DFT results

transition-state theory on ωB97M-V//r2SCAN+rVV10 gives the reaction [C6H5S]* + HfCl4 → Cl* + [C6H5S]HfCl3 at a full inhibitor layer of benzenethiol (bound by PhSH + OH* → C6H5S* + H2O; 4.2 per nm²) on amorphous HfO2 with 6.7 OH per nm² (1.19 nm² cell, gas at 10 Pa) (remark: not checked against measurements; one patch of a glass that a learned potential made; other bonds change too; with estimated vibrations) a Arrhenius activation energy of the reaction from the adsorbed state (250 °C) of 0.79 eV, a log10 of the rate constant of the reaction from the adsorbed state in s⁻¹ (250 °C) of 5.5 and a log10 of the reaction probability per collision (250 °C) of -5.7.
r2SCAN+rVV10 gives non-polar orthorhombic (Pbcn) HfO2 with N on 9.38% of the anion sites and compensating vacancies on 4.69% of the O sites (stress-free, Hf32O55N6 cell) (remark: not checked against measurements) a shortest edge of the pseudocubic cell of 4.991 Å, a middle edge of the pseudocubic cell of 5.216 Å and a longest edge of the pseudocubic cell of 5.633 Å.
CCSD(T)//PBE0-D3(BJ) gives the gas-phase reaction Ni(C2H4)(CO)3 → Ni(C2H4)(CO)2 + CO a bond dissociation enthalpy at 298 K of 79.9 kJ/mol.
r²SCAN gives a Ga atom (bonded to 4 O; 3.98 Å from the defect) at interstitial H (charge +1; as a hydroxyl; nearest metals Zn at 2.5 Å, Zn at 2.5 Å, In at 2.5 Å, Ga at 2.8 Å and Ga at 2.8 Å) in amorphous indium gallium zinc oxide with an atomic ratio of In:Ga:Zn = 4:2:3 (remark: such values missed their lab check; a learned potential made the glass) a quadrupole coupling C_Q of ⁷¹Ga of 16.3 MHz and a field-gradient asymmetry η of 0.44.
HSE06 predicts that V_O near the a-Al₂O₃/a-InGa₃Zn₂O₈ interface (3-coordinated site (all Al) in amorphous Al₂O₃, 3.1 Å away from interface 2) (remark: one site in one model; this method missed its lab check) has an isotropic Al-27 hyperfine coupling of the atom with the most spin (charge state +1) of 521.9 MHz.
HSE06 gives the arsenic-nitrogen pair (As_Si–N_O) in α-quartz SiO₂ [P3₂21, trigonal] (charge +1, spin 1/2, about C1 symmetry, nucleus: As with 3 O at 1.68 Å and 1 N at 1.76 Å, part of the defect, 1.76 Å from the atom with the most spin) (remark: the isotropic part lacks core polarization; in a test radical the isotropic part was over 25% off the all-electron value) a principal ⁷⁵As hyperfine value (smallest in size) of -116 MHz, a principal ⁷⁵As hyperfine value (middle in size) of -122 MHz and a principal ⁷⁵As hyperfine value (largest in size) of -130 MHz.
PBE0-D3(BJ)//ωB97X-D3(BJ) predicts that the gas-phase dissociative electron attachment e⁻ + Mg(NH2)(NEt2) → Mg(NH2)⁻ + NEt2 (remark: not checked against measurements) has a thermochemical threshold energy at 0 K of 1.84 eV.
transition-state theory on rev-vdW-DF2//r2SCAN+rVV10 predicts that the reaction Si-H* + RuCp2 → Si-Ru(C5H5)* + CpH (RuCp2 = bis(cyclopentadienyl)ruthenium) on Si(100)-(2×1):H with one H per dimer atom (1.18 nm² slab cell, gas phase at 10 Pa) (remark: this method missed its lab check on sticking probabilities) has a log10 of the net rate per site in s⁻¹, ignoring competing reactions (150 °C) of -15.2, a log10 of the net rate per site in s⁻¹, ignoring competing reactions (250 °C) of -11.6, a log10 of the net rate per site in s⁻¹, ignoring competing reactions (350 °C) of -9.6 and a log10 of the net rate per site in s⁻¹, ignoring competing reactions (450 °C) of -8.1.
PBEsol ΔSCF on r2SCAN+rVV10 geometries gives a C atom (bonded to 3 H and C) of intact adsorbed EtSH on Mo(110)-(2×1) with 0.5 ML of O in threefold hollow sites (areal coverage of 0.89 per square nanometer) (remark: not checked against measurements; at best metastable, as a reacted form is lower; the hole is probably overscreened in this small cell) a core-level C 1s binding-energy shift (relative to C bonded to 3 H and C in gaseous EtSH, after adding the adsorbate-free surface's work function) of -0.42 eV.
r2SCAN-D4/SMD//B3LYP-D4 gives the aqueous cleavage of the B-O bond of [BF3-OH]⁻ by HF with H3O⁺ (direct mechanism with no adduct intermediate, 3 additional explicit waters, preformed etchant complex at 1 mol/L) (remark: this method missed its lab check; the change with temperature is unreliable) a log10 of the Eyring rate per bond in s⁻¹ (80 °C, 1 mol/L of preassociated etchant) of 0.3.
HSE06 on r2SCAN geometries predicts that the intrinsic stacking fault (ISF) on (111) in AlAs [F4̄3m, cubic] (ε⊥ = +3% (tension positive), energies as enthalpies at the resulting constant normal stress, period 47 Å) (remark: not checked against measurements) has a calculated band gap without the fault of 2.033 eV.
r²SCAN gives B substituting for Si at the metastable form of the coincidence interface of C54 TiSi2(001) with N-terminated wurtzite AlN(000-1) (substituting for Si 1.7 Å from the interface plane, one solute atom per 0.79 nm², matched at 4:9 surface cells, rotated by 0.1°, AlN strained by 2.5% and 1.9%, with a the shortest axis and c the longest) (remark: not checked against measurements; an idealized interface, with no sites tried inside the AlN; the clean interface may be only metastable; the solute relaxes over 1 Å off that site) a segregation energy from a substitutional site in bulk TiSi2 (negative if bound) of -1.01 eV.
r2SCAN + spin-orbit coupling + Boltzmann transport with a constant relaxation time predicts that NiRhAs [P4/nmm] (r2SCAN structure) (remark: the same calculation in r2SCAN missed its lab check on Hall coefficients for a constant mean free path) has an ordinary weak-field Hall coefficient at 295 K (negative if electron-like) (field along a) of -3.76 ×10⁻¹⁰ m³/C, an ordinary weak-field Hall coefficient at 295 K (negative if electron-like) (field along c) of 2.38 ×10⁻¹⁰ m³/C and an ordinary weak-field Hall coefficient at 295 K (negative if electron-like) (averaged over directions) of -1.71 ×10⁻¹⁰ m³/C.
LDA predicts that polar orthorhombic (Pca21) HfO₂ with Ti on 6.25% of the cation sites (film orientation (111), biaxial strain +3%, alloy model: one Hf₃₀Ti₂O₆₄ SQS, domain state: single, tensor axes: 1 = long axis, 3 = P direction from the fluorite reference) (remark: not checked against measurements; linear only in small strains) has an elastic constant C11 of 237 GPa, an elastic constant C22 of 362 GPa, an elastic constant C33 of 372 GPa, an elastic constant C23 of 101 GPa, an elastic constant C13 of 53 GPa and an elastic constant C12 of 68 GPa.
LAK on r2SCAN geometries predicts that a Zn atom (neighbours O at 1.95, 1.99 and 2.03 Å; H at 1.65 Å; nearest metal Ga at 2.74 Å; 1.65 Å from the defect) at an O vacancy holding one H (charge -1; as H on metal; the missing O was bonded to 2 Ga and 1 Zn; nearest metals Ga at 1.4 Å, Ga at 1.4 Å, Zn at 1.9 Å, Ga at 3.8 Å and In at 3.8 Å) in low-density a-InGaZnO₄ model with ρ = 5.24 g·cm⁻³ (remark: such values missed their lab check; a learned potential made the glass; metals trap two of the electrons, and in HSE06 such forms are almost never as stable as charge +1) has a quadrupole coupling C_Q of ⁶⁷Zn of 16.1 MHz and a field-gradient asymmetry η of 0.83.
RPBE + dilute-defect thermodynamics with r2SCAN vibrations predicts that a zirconium self-interstitial (Zrᵢ) in ZrSi [Cmcm, orthorhombic] (in an interstitial hole (non-split), lowest formation energy among the sites found) (remark: not checked against measurements) has a log10 of the equilibrium concentration per lattice site at 400 °C (stoichiometric crystal) of -60.7, a log10 of the equilibrium concentration per lattice site at 400 °C (0.2 at.% excess Si) of -69.1 and a log10 of the equilibrium concentration per lattice site at 400 °C (0.2 at.% excess Zr) of -47.9.